DFT results

amorphous phase of InGaZnO4 (270 K/ps quench), In atom (neighbours O at 2.12, 2.25, 2.26, 2.28 and 2.30 Å; H at 1.90 Å; nearest metal Ga at 2.99 Å; 1.9 Å from the defect) at interstitial H (charge -1; as H on metal; nearest metals In at 1.9 Å, In at 1.9 Å, Zn at 2.9 Å, Ga at 3.1 Å and Zn at 3.7 Å); DFT (r2SCAN) (remark: not checked against measurements; a learned potential made the glass; usually not the lowest form at this charge; without the cell's charged background, about 0.2 eV higher per unit of positive charge; with the core hole its sign may differ); initial-state In 1s binding-energy shift (relative to its element's mean in the defect-free film): 0.37 eV; initial-state In 1s binding-energy shift (relative to the same atom without the defect): -0.20 eV